First-principles data

RPBE//r2SCAN+rVV10 predicts that the reaction Hf* + F* + SiCl4(g) → HfCl* + SiFCl3(g) at a top Hf atom (originally bonded to 6 F) on HfF4(100) (1.52 nm² cell) (remark: not checked against measurements) has a ligand-uptake reaction energy of -0.11 eV.
HSE06 on r2SCAN geometries predicts that a Zn atom (neighbours O at 1.97, 1.98, 2.01 and 2.01 Å; nearest metal Zn at 2.87 Å; 5.08 Å from the defect) at an O vacancy (charge +1; the missing O was bonded to 2 Ga and 1 Zn; nearest metals Ga at 1.9 Å, Zn at 2.6 Å, Ga at 2.9 Å, Zn at 3.1 Å and Zn at 3.2 Å) in amorphous oxide with a metal composition of In:Ga:Zn = 1:1:2 (remark: not checked against measurements; a learned potential made the glass; the isotropic part lacks core polarization; this form is never the stable one in HSE06) has an a_iso(⁶⁷Zn) of 18.7 MHz, a principal value of A(⁶⁷Zn) with the smallest magnitude of 17.8 MHz, an intermediate-magnitude principal component of the zinc-67 hyperfine interaction of 18.0 MHz and a largest-magnitude principal value of the ⁶⁷Zn hyperfine tensor of 20.3 MHz.
PBE0-D3(BJ) predicts that gaseous [InF3]2 has a dipole moment of 0.01 D, a HOMO energy, E_HOMO of -11.41 eV, a calculated energy difference between the LUMO and the HOMO of 7.75 eV, a ZPE correction to the electronic energy of 31.6 kJ mol⁻¹, a standard entropy S° at 298 K of 451 J/(mol K) and a strongest infrared absorption peak, harmonic wavenumber of 451 1/cm.
r2SCAN + Boltzmann transport with a constant relaxation time predicts that orthorhombic K2Au3 (Immm) (r2SCAN-relaxed structure, a < b < c) (remark: this method missed its lab check on Hall coefficients for a constant mean free path; a component's sign depends on the scattering that is assumed; so anisotropic that a polycrystal's value can lie far from the mean) has a 295 K ordinary Hall coeff. (low field, B along a, − for electrons, + for holes) of -3.64 ×10⁻¹⁰ m³/C, an ordinary low-field Hall coefficient RH for B ∥ b at 295 K (negative for electrons) of -4.47 ×10⁻¹⁰ m³/C, a low-field ordinary Hall coefficient RH at 295 K for B ∥ c of -0.055 ×10⁻¹⁰ m³/C and a directional mean of the ordinary Hall coefficient for ωcτ ≪ 1 at 295 K (RH < 0 for electrons) of -2.72 ×10⁻¹⁰ m³/C.
r2SCAN gives Sn-doped Σ7 (21-30)[0001] symmetric tilt grain boundary of hcp Ru (solute swapped for a Ru atom 1.1 Å from the plane of the boundary, one per 0.61 nm² of boundary area) (remark: this method missed its lab check) a solute binding energy relative to a substitutional site in bulk Ru, negative if bound of -0.91 eV.
r2SCAN predicts that an In atom (bonded to 6 O; to 5 O without the defect; 3.55 Å from the defect) at interstitial H (charge -1; as a hydroxyl; nearest metals In at 2.6 Å, Zn at 2.6 Å, In at 2.7 Å, In at 2.8 Å and Zn at 2.9 Å) in amorphous oxide with a metal composition of In:Ga:Zn = 10:1:1 (remark: such values missed their lab check, which had only other elements; a learned potential made the glass; it may ionize in a larger cell; metals trap two of the electrons, and in HSE06 such forms are almost never as stable as charge +1; the sign means little, as η is near 1) has a ¹¹⁵In nuclear quadrupole coupling constant (C_Q) of 239 MHz and an EFG asymmetry parameter η of 0.96.
HSE06+rVV10 on r2SCAN+rVV10 geometries predicts that 1T-PtSe2 monolayer, free-standing, with one top-side Se point vacancy and one Au atom (at the site where it settles coming from above, 47 atoms per repeat unit of the sheet) has a HOMO level, with the atom-side vacuum level as zero of -4.98 eV and a LUMO energy relative to the vacuum level on the atom's side of -4.34 eV.
r2SCAN+rVV10 predicts that the reaction Si-N + HF → Si-F + H-N of one molecule with one Si-N bond in H-containing amorphous SiOCN (11 at.% H, simulated as Si40O40N18C10H14) (at one 1.73 Å bond picked for a low transition state, with the attacked Si bonded to 3 O and 1 N, and the leaving N to 1 H and 2 Si at angles of 116° and 116° to the bond, with the molecule beside it, before it reacts) (remark: the glass is a bond-switching model) has a Bader charge on the attacked Si atom of 3.22 e, an AIM charge on the departing nitrogen atom of -1.93 e, a net Bader charge on the reacting molecule's F of -0.79 e and a QTAIM charge of the transferred H atom of 0.69 e.
PBEsol (partly with r2SCAN force constants) + T-matrix and Boltzmann transport predicts that a vacancy on As's site in zinc-blende AlAs (F-43m) (charge +3, no free-carrier scattering, 1e20 defects/cm³, 300 K, relaxation-time approximation) (remark: the same calculation in r2SCAN missed its lab check on dopants that give free carriers; the defect's scattering is probably a little low; a lower structure may have been missed; this charge state may not be the stable one) has a frequency up to which the spectral thermal conductivity integrates to 50% of κ_lat of 1.2 THz and a phonon MFP at 50% thermal conductivity accumulation of 260 nm.
ωB97M-V with measured sublimation enthalpies and rev-vdW-DF2's formation energy of the solid predicts that the reaction Mo((CH3)3CN)2(N(CH3)2)2(g) + 2 SiH4(g) → MoSi2(s) + 2 CH3C(CH2)CH3(g) + 2 CH3NCH2(g) + 3 H2(g) + 2 NH3(g) (remark: this method missed its lab check) has a ΔH(298 K) of reaction of -1.23 eV.
r2SCAN predicts that hexagonal Cu3Sn (P63/mmc) (r2SCAN lattice parameters and atomic positions) has a ρλ along the a axis at constant λ of 9.90 ×10⁻¹⁶ Ω m², a product of bulk resistivity and electron mean free path for current along c, with constant mean free path of 9.83 ×10⁻¹⁶ Ω m² and a ρλ product (constant mean free path, from the direction-averaged conductivity) of 9.87 ×10⁻¹⁶ Ω m².
rev-vdW-DF2 gives SiCl3OC(CH3)(CHC(CH3)(O)) on the Si-terminated IrSi(011) surface (b < a < c) (remark: a lower, chelated state may have been missed) an adsorption zero-point energy difference, adsorbed minus free state of 0 eV, a net Bader charge of the adsorbate of -1.37 e, a work function change upon adsorption at one adsorbate per 1.57 nm² of -0.06 eV and a maximum harmonic vibrational wavenumber of the adsorbate of 3082 1/cm.
LAK + Landauer transport gives the CsCl-type RuAl Σ3 (112)[1-10] symmetric tilt boundary with W replacing Ru (4.59 at/nm² of solute) (remark: the same calculation in r2SCAN missed its lab check on pure metals' clean boundaries; the solute changed the boundary's structure; may not be converged) a ΔRA relative to the clean boundary of 0.849 fΩ m², a specific resistance of 1.55 fΩ m², a mean electron reflectance of 67.9 % and a specific Landauer conductance (per unit area) of 0.4389 ×10¹⁵ S/m².
r2SCAN gives F on O's site next to a vacancy of O in monoclinic HfO2 (P21/c) (on the O site with 4 Hf neighbours at a mean 2.20 Å and the O site with 3 Hf neighbours at a mean 2.08 Å, net spin 0 μB at charge -1 and 1 μB at charge -2) (remark: a lower electronic state was found; one charge would lose its carrier to a band; the host also self-traps holes; such values missed their lab check) a PL FWHM (0 K, hole capture, initial charge -2) of 0.43 eV.
RPBE//r2SCAN+rVV10 predicts that the reaction Si2H6(g) → Si2H5* + H* (dissociative adsorption; Si2H5 goes to the Ge rest atom and H to the Ge adatom) at an adatom and the nearest rest atom (bare Ge and bare Ge) on clean Ge(111)-(2×2) with adatoms (1.66 nm² surface cell) (remark: not checked against measurements) has an adsorption energy before reaction (negative if bound) of 0.20 eV and a ΔE_rxn from the separated reactants to the product of -0.20 eV.
RPBE//rev-vdW-DF2 predicts that the elementary step CH2CHCH* + * → CHCHCH* + H* on NiSi2(111) with Si termination has an activation energy from the adsorbed reactant of 1.34 eV.
binary-encounter-Bethe (BEB) theory on Hartree-Fock orbitals with an ωB97M-V threshold gives gaseous LuH3 (name: lutetium trihydride) (remark: not checked against measurements; Hartree-Fock's electronic state may differ from DFT's) a peak electron-impact total ionization cross section (TICS) of 6.27 Å² and an electron energy at the peak of the ionisation cross section of 62 eV.
HSE06-D3(BJ)//r2SCAN+rVV10 gives bis(ethylcyclopentadienyl)ruthenium adsorbed on a full inhibitor layer of butanethiol (bound by BuSH + OH* → C4H9S* + H2O; 3.1 per nm²), less one molecule per cell, on OH-terminated amorphous Ta2O5 (4.7 OH nm⁻²) (1.27 nm² supercell) (remark: not checked against measurements; one patch of a glass that a learned potential made; the slab has a lower form) an adsorption energy of the intact molecule, negative when bound of -1.57 eV.
ωB97X-D3(BJ) predicts that gaseous Si(SH)4 (name: tetrakis(sulfanyl)silane) has a distance from central Si to ligand S of 2.116 Å, a minimum S-Si-S angle of 107 degrees and a θ_max(S–Si–S) of 116 degrees.
DD-PBE0 on HSE06 geometries gives a missing aluminum atom complexed with hydrogen in an interstitial position in wurtzite AlN (P63mc) (charge 0, spin 1, about Cs symmetry, nucleus: Al with 4 N at 1.87 to 1.89 Å, 1.89 Å from the atom with the most spin, mean of 2 alike) a quadrupole coupling constant CQ(²⁷Al) of 3.74 MHz and a local spin population from Voronoi analysis of 0.004 electrons.
rev-vdW-DF2 gives a cluster of 6 In atoms on α-cristobalite SiO2(101) with 4.9 surface F per nm² (no reaction with the surface) (remark: the same calculation in r2SCAN+rVV10 missed its lab check; the flat form isn't level) an energy of the heaped or upright form less the flat-lying form of -0.27 eV.
ωB97M-V//ωB97X-D3(BJ) gives Si(O)H2⁺ → H⁺ + Si(O)H in the gas phase (remark: not checked against measurements; the ion is at best metastable) a ΔE_diss(0 K) of 6.52 eV.
transition-state theory on r2SCAN+rVV10 gives the reaction HfCp(NMe2)3 → Hf(C5H5)(NMe2)2* + NMe2* (HfCp(NMe2)3 = (cyclopentadienyl)tris(dimethylamido)hafnium) at a full inhibitor layer of benzotriazole (bound by benzotriazole → C6H4N3* + ½ H2; 4.7 per nm²), less one molecule per cell, on bare Cu(111) (1.48 nm² cell, gas at 10 Pa) (remark: not checked against measurements; a surface atom is drawn up, over an unknown barrier; from a constrained structure, not a true saddle; the inhibitors move aside, over an unknown barrier; with estimated vibrations) a log10 of the attempt frequency for reaction from the adsorbed state in s⁻¹ at 250 °C of 9.8 and a log10(k/s⁻¹) from the adsorbed state at 250 °C of -21.0.
transition-state theory on HSE06-D3(BJ)//r2SCAN+rVV10 gives the reaction O-[C3H9Si]* + HfCl4 → O-HfCl3* + [C3H9Si]Cl at a full inhibitor layer of (dimethylamino)trimethylsilane (bound by SiMe3(NMe2) + H* → SiC3H9* + C2H7N; 3.0 per nm²) on hydroxylated m-ZrO2(-111) with 4.5 × 10¹⁴ bridging OH/cm² (1.33 nm² periodic slab, gas held at 10 Pa) (remark: not checked against measurements; from a constrained structure, not a true saddle; the top may be a constrained point on the way into the layer; with estimated vibrations) a log10 of the site-normalized net reaction rate in s⁻¹ at 150 °C, with competing channels neglected of -5.3, a log10 of the site-normalized net reaction rate in s⁻¹ at 250 °C, with competing channels neglected of -4.3 and a log10 of the site-normalized net reaction rate in s⁻¹ at 350 °C, with competing channels neglected of -3.6.